Calculated properties

PbHfO3/La0.5Bi0.5Al0.25Lu0.75O3 heterostructure, coherently strained to (001)-oriented PbHfO3 / a dielectric-dependent hybrid+SOC / calculated energy gap of PbHfO3 3.484 eV / calculated energy gap of La0.5Bi0.5Al0.25Lu0.75O3 4.109 eV